BiSbS3, nanosheet, in-plane εxx = εyy = -0.8% | HSE06@PBE (remark: doubtful) | ionization potential 6.51 eV
Pb2HfTiO6 in P4/mmm, at 5 GPa | DFT-PBE | volume strain εV -2.795 %
SrAl2HfO6 in P4/mmm, external pressure of 1.5 GPa | PBE0@PBE | computed band gap 4.61 eV
Li4CuAsF3 in P6/mmm, external pressure of 1.5 GPa | DFT-PBEsol | volume 12.2 A^3/atom